We ran LDA on ordered In₀.₂₅Al₀.₇₅P₀.₂₅Sb₀.₇₅ in R3m (-2% uniaxial deformation along [112̄0]) and found that its energy relative to the unstrained cell is 3.003 meV/atom and its uniaxial stress, positive in tension is -1.750 GPa.